crystal, case, functional, remark, result
regular Zn-O bonding site near the all-amorphous interface of Al₂O₃ on In₃GaZn₂O₈, "0.6 Å into the amorphous In3GaZn2O8 from interface 2, total charge 0, reaction: Zn-O + H2 → Zn-H + H-O", r²SCAN+rVV10, "one path at one site in one model; may include a change elsewhere in the stack; the top is that of the reactants' approach, before the bond breaks; the reactants have a lower arrangement; not checked against measurements", forward barrier 0.14 eV
a regular Si-O bond near the interface of SiO2 on Si0.5Ge0.5(001) strained to Si, "0.8 Å into the amorphous SiO2 from interface 1, total charge 0, reaction: among the atoms of Si-O + H2O, a step that breaks O-H and forms Si-O, Si-O and O-H", r²SCAN, one path at one site in one model; a more direct path may be much lower; not checked against measurements, forward barrier 2.17 eV; reverse barrier 0.82 eV
a Ge dangling bond (backed by two Ge and one O) near the interface of GeO2 on Ge(001), "0.9 Å into the Ge from interface 1, total charge 0, reaction: among the atoms of Ge-Cl + H2O, a step that breaks Ge-Cl and O-H and forms Ge-O, Ge-Cl, Ge-O and O-H", RPBE, "one path at one site in one model; a more direct path may be much lower; may include a change elsewhere in the stack; more than one step, with one saddle converged; not checked against measurements", forward barrier 0.68 eV; reverse barrier 0.87 eV
O vacancy near the interface of SiO₂ on a Si₀.₇₅Ge₀.₂₅(001) layer strained to the Si lattice, "2.0 Å into the amorphous SiO2 from interface 1, total charge 0, reaction: Si-Si + HF → Si-F + H-Si", r²SCAN, one path at one site in one model; may include a change elsewhere in the stack; not checked against measurements, forward barrier 1.05 eV; reverse barrier 2.54 eV; reaction energy (final less initial state) -1.49 eV
a Si dangling bond (backed by three Si) near the interface of HfSiO4 on Si(001), "0.5 Å into the Si from interface 2, the lower (001) face of Si against HfSiO4, total charge 0, reaction: Si-H + H2O → Si-OH + H2", r²SCAN+rVV10, one path at one site in one model; not checked against measurements, forward barrier 1.31 eV; reverse barrier 1.72 eV; reaction energy (final less initial state) -0.42 eV
a regular Si-O bond near the interface of SiO2 on the polar faces of Al0.25Ga0.75N, "1.4 Å into the amorphous SiO2 from interface 2, the N face, (000-1), of Al0.25Ga0.75N against SiO2, total charge 0, reaction: Si-O + H2 → Si-H + H-O", RPBE, one path at one site in one model; the bonds that change differ from those named; the reactants have a lower arrangement; not checked against measurements, forward barrier 3.08 eV
an O vacancy near the interface of amorphous HfO2 on amorphous SiO2 (model 2), "1.2 Å into the amorphous SiO2 from interface 1, total charge 0, reaction: Si-Si + H2 → Si-H + H-Si", RPBE, one path at one site in one model; an end point may not be fully relaxed; may include a change elsewhere in the stack; not checked against measurements, forward barrier 2.62 eV
a regular O atom near the interface of SiO2 on Si(110), "0.7 Å into the amorphous SiO2 from interface 1, total charge +1, reaction: H in a bond of the channel → H on the interface's O", HSE06, one path at one site in one model; the reactants have a lower arrangement; not checked against measurements, forward barrier 1.37 eV; reaction energy (final less initial state) -0.10 eV
N_2O≡Si dangling bond near the Si(001)/Si₄O₅N₂ interface, "1.9 Å into the amorphous Si4O5N2 from interface 1, total charge 0, reaction: Si-H + H2S → Si-SH + H2", RPBE, one path at one site in one model; an end point may not be fully relaxed; not checked against measurements, forward barrier 2.16 eV
an In dangling bond (backed by two P and one O) near the interface of Al2O3 on In-terminated InP(001), "0.4 Å into the InP from interface 2, the lower cation-terminated (001) face of InP against Al2O3, total charge 0, reaction: In-H + H′2 → In-H′ + HH′", RPBE, one path at one site in one model; not checked against measurements, forward barrier 0.64 eV
Si dangling bond with three Si back-bonds in the near-interface region of Si(001) covered by HfO₂, "0.6 Å into the Si from interface 1, the upper (001) face of Si against HfO2, total charge 0, reaction: Si-H + H′2 → Si-H′ + HH′", HSE06, "one path at one site in one model; an end point may not be fully relaxed; more than one step, with one saddle converged; this method missed its lab check", forward barrier 2.26 eV; reverse barrier 2.17 eV
vacant O site near the interface of SiO₂ on 4H-SiC (0001) and (000-1), "5.2 Å into the amorphous SiO2 from interface 1, the Si face, (0001), of 4H-SiC against SiO2, total charge 0, reaction: Si-Si + a free H atom → Si• + H-Si, or a bridge of H", HISS, "one path at one site in one model; the climb out of an intermediate well exceeds this barrier; more than one step, with one saddle converged; not checked against measurements", forward barrier 0.07 eV